formula & space group & system & theory & remark & result \\
\hline
V$_2$FeRu & Pmma, orthorhombic & 2/2 superlattice & PBEsol+DMFT & - & maximum dynamically screened moment of a d shell in the paramagnetic state 0.946 Bohr magnetons; largest instantaneous d-electron local moment 1.908 Bohr magnetons; quasiparticle mass enhancement factor m*/m$_b$ 1.908 \\
LaNb$_2$Si$_2$C & P4/mmm, tetragonal & - & PBEsol+DMFT & - & maximum dynamically screened moment of a d shell in the paramagnetic state 0.136 Bohr magnetons; largest instantaneous d-electron local moment 1.697 Bohr magnetons; quasiparticle mass enhancement factor m*/m$_b$ 1.095 \\
Hf$_2$TiN & Cmmm, orthorhombic & - & PBEsol+DMFT & - & maximum dynamically screened moment of a d shell in the paramagnetic state 0.178 Bohr magnetons; largest instantaneous d-electron local moment 1.588 Bohr magnetons; quasiparticle mass enhancement factor m*/m$_b$ 1.146 \\
Co$_4$Rh & I4/m, tetragonal & - & PBEsol+DMFT & - & maximum dynamically screened moment of a d shell in the paramagnetic state 0.848 Bohr magnetons; largest instantaneous d-electron local moment 1.670 Bohr magnetons; quasiparticle mass enhancement factor m*/m$_b$ 2.347 \\
NiAs-type TiS & - & - & PBEsol+DMFT & - & maximum dynamically screened moment of a d shell in the paramagnetic state 0.203 Bohr magnetons; largest instantaneous d-electron local moment 1.621 Bohr magnetons; quasiparticle mass enhancement factor m*/m$_b$ 1.285 \\
LaScW$_2$Fe$_2$ & Pmna, orthorhombic & 2/2 superlattice & PBEsol+DMFT & - & maximum dynamically screened moment of a d shell in the paramagnetic state 0.545 Bohr magnetons; largest instantaneous d-electron local moment 1.898 Bohr magnetons; quasiparticle mass enhancement factor m*/m$_b$ 1.479 \\
AgCuAuI$_2$Br$_2$ & P-4, tetragonal & 2/2 superlattice & PBEsol+DMFT & - & maximum dynamically screened moment of a d shell in the paramagnetic state 0.002 Bohr magnetons; largest instantaneous d-electron local moment 0.140 Bohr magnetons; quasiparticle mass enhancement factor m*/m$_b$ 1.000 \\
MgNbFeCo & P4/nmm, tetragonal & 1/1 superlattice & PBEsol+DMFT & - & maximum dynamically screened moment of a d shell in the paramagnetic state 0.161 Bohr magnetons; largest instantaneous d-electron local moment 1.742 Bohr magnetons; quasiparticle mass enhancement factor m*/m$_b$ 1.425 \\
Mn$_3$Fe$_3$Ge$_2$ & Pmmm, orthorhombic & 1/1 superlattice & PBEsol+DMFT & - & maximum dynamically screened moment of a d shell in the paramagnetic state 2.587 Bohr magnetons; largest instantaneous d-electron local moment 2.954 Bohr magnetons \\
Hf$_4$MnFeIr$_2$ & P4/mmm, tetragonal & 1/1 superlattice & PBEsol+DMFT & - & maximum dynamically screened moment of a d shell in the paramagnetic state 0.849 Bohr magnetons; largest instantaneous d-electron local moment 1.838 Bohr magnetons; quasiparticle mass enhancement factor m*/m$_b$ 1.904 \\
MoAs$_2$ & C2/m, monoclinic & - & PBEsol+DMFT & - & maximum dynamically screened moment of a d shell in the paramagnetic state 0.020 Bohr magnetons; largest instantaneous d-electron local moment 1.748 Bohr magnetons; quasiparticle mass enhancement factor m*/m$_b$ 1.080 \\
ZrRu2Si2 & I4/mmm & - & PBEsol+DMFT & - & maximum dynamically screened moment of a d shell in the paramagnetic state 0.020 Bohr magnetons; largest instantaneous d-electron local moment 1.418 Bohr magnetons; quasiparticle mass enhancement factor m*/m$_b$ 1.070 \\
MgCoPtIn & P4/mmm, tetragonal & 1/1 superlattice & PBEsol+DMFT & - & maximum dynamically screened moment of a d shell in the paramagnetic state 0.386 Bohr magnetons; largest instantaneous d-electron local moment 1.375 Bohr magnetons; quasiparticle mass enhancement factor m*/m$_b$ 1.570 \\
ZrRu$_2$SiGe & Pmmn, orthorhombic & 2/2 superlattice & PBEsol+DMFT & - & maximum dynamically screened moment of a d shell in the paramagnetic state 0.039 Bohr magnetons; largest instantaneous d-electron local moment 1.439 Bohr magnetons; quasiparticle mass enhancement factor m*/m$_b$ 1.076 \\
CuCo2Sn & P4/mmm & - & PBEsol+DMFT & - & maximum dynamically screened moment of a d shell in the paramagnetic state 0.546 Bohr magnetons; largest instantaneous d-electron local moment 1.453 Bohr magnetons; quasiparticle mass enhancement factor m*/m$_b$ 1.957 \\
VSe$_2$H & - & sheet, bilayer, 180° twist, Se on top of H & PBEsol+DMFT & - & maximum dynamically screened moment of a d shell in the paramagnetic state 0.000 Bohr magnetons; largest instantaneous d-electron local moment 1.755 Bohr magnetons \\
FeIr$_3$ & Pm-3m, cubic & - & PBEsol+DMFT & not the ground state & maximum dynamically screened moment of a d shell in the paramagnetic state 0.773 Bohr magnetons; largest instantaneous d-electron local moment 2.017 Bohr magnetons; quasiparticle mass enhancement factor m*/m$_b$ 1.388 \\
V$_4$Pt & R-3m, rhombohedral & - & PBEsol+DMFT & - & maximum dynamically screened moment of a d shell in the paramagnetic state 0.286 Bohr magnetons; largest instantaneous d-electron local moment 1.915 Bohr magnetons; quasiparticle mass enhancement factor m*/m$_b$ 1.309 \\
ZrVTe4 & P-3m1 & 2 + 2 superlattice & PBEsol+DMFT & - & maximum dynamically screened moment of a d shell in the paramagnetic state 1.632 Bohr magnetons; largest instantaneous d-electron local moment 2.354 Bohr magnetons; quasiparticle mass enhancement factor m*/m$_b$ 2.595 \\
Ti3Ge & Pm-3n & - & PBEsol+DMFT & - & maximum dynamically screened moment of a d shell in the paramagnetic state 0.280 Bohr magnetons; largest instantaneous d-electron local moment 1.671 Bohr magnetons; quasiparticle mass enhancement factor m*/m$_b$ 1.292 \\
Mo$_3$MnIn$_2$C$_2$ & P3m1, trigonal & - & PBEsol+DMFT & - & maximum dynamically screened moment of a d shell in the paramagnetic state 1.244 Bohr magnetons; largest instantaneous d-electron local moment 2.271 Bohr magnetons; quasiparticle mass enhancement factor m*/m$_b$ 1.912 \\
β-Ti & - & - & PBEsol+DMFT & - & maximum dynamically screened moment of a d shell in the paramagnetic state 0.375 Bohr magnetons; largest instantaneous d-electron local moment 1.723 Bohr magnetons; quasiparticle mass enhancement factor m*/m$_b$ 1.324 \\
TiMoCN & P-3m1, trigonal & - & PBEsol+DMFT & - & maximum dynamically screened moment of a d shell in the paramagnetic state 0.208 Bohr magnetons; largest instantaneous d-electron local moment 1.724 Bohr magnetons; quasiparticle mass enhancement factor m*/m$_b$ 1.208 \\
CoCu$_2$ & Cmcm, orthorhombic & - & PBEsol+DMFT & - & maximum dynamically screened moment of a d shell in the paramagnetic state 1.049 Bohr magnetons; largest instantaneous d-electron local moment 1.629 Bohr magnetons; quasiparticle mass enhancement factor m*/m$_b$ 2.941 \\
Sc2Os3Co & R-3m & - & PBEsol+DMFT & - & maximum dynamically screened moment of a d shell in the paramagnetic state 0.383 Bohr magnetons; largest instantaneous d-electron local moment 1.507 Bohr magnetons; quasiparticle mass enhancement factor m*/m$_b$ 1.218 \\
Mo$_2$Ni$_3$Pt$_3$ & R-3m, rhombohedral & 1/1 superlattice & PBEsol+DMFT & - & maximum dynamically screened moment of a d shell in the paramagnetic state 0.628 Bohr magnetons; largest instantaneous d-electron local moment 1.904 Bohr magnetons; quasiparticle mass enhancement factor m*/m$_b$ 1.414 \\
Fe$_2$RbSe$_2$ & I4/mmm, tetragonal & - & PBEsol+DMFT & - & maximum dynamically screened moment of a d shell in the paramagnetic state 2.631 Bohr magnetons; largest instantaneous d-electron local moment 2.823 Bohr magnetons \\
NbS2H & - & sheet & PBEsol+DMFT & - & maximum dynamically screened moment of a d shell in the paramagnetic state 0.000 Bohr magnetons; largest instantaneous d-electron local moment 1.650 Bohr magnetons \\
LaTaFeSn$_2$ & Cmmm, orthorhombic & 2/2 superlattice & PBEsol+DMFT & - & maximum dynamically screened moment of a d shell in the paramagnetic state 2.277 Bohr magnetons; largest instantaneous d-electron local moment 2.588 Bohr magnetons \\
CoAgCu$_4$ & C2/m, monoclinic & 2/2 superlattice & PBEsol+DMFT & - & maximum dynamically screened moment of a d shell in the paramagnetic state 1.102 Bohr magnetons; largest instantaneous d-electron local moment 1.651 Bohr magnetons; quasiparticle mass enhancement factor m*/m$_b$ 2.701 \\
Zr$_2$Ir$_3$Ni$_3$ & Pmmm, orthorhombic & - & PBEsol+DMFT & - & maximum dynamically screened moment of a d shell in the paramagnetic state 0.151 Bohr magnetons; largest instantaneous d-electron local moment 1.043 Bohr magnetons; quasiparticle mass enhancement factor m*/m$_b$ 1.322 \\
Ti$_3$Mn$_3$O & P-31m, trigonal & 2/2 superlattice & PBEsol+DMFT & - & maximum dynamically screened moment of a d shell in the paramagnetic state 3.137 Bohr magnetons; largest instantaneous d-electron local moment 3.421 Bohr magnetons \\